{"compound": "α-aluminium oxide", "space_group": "R3̄c", "system": "Hf atom occupying an Al lattice site complexed with a Zn atom occupying an Al lattice site, charge -1, spin 1/2, about C1 symmetry, nucleus: Al with 6 O at 1.85 to 2.00 Å, 3.52 Å from the atom with the most spin", "method": "DD-PBE0 on HSE06 geometries", "remark": "the isotropic part lacks core polarization", "²⁷Al isotropic hyperfine coupling constant [MHz]": 24.6, "²⁷Al dipolar hyperfine coupling b (A_∥ = a_iso + 2b) [MHz]": 1.36}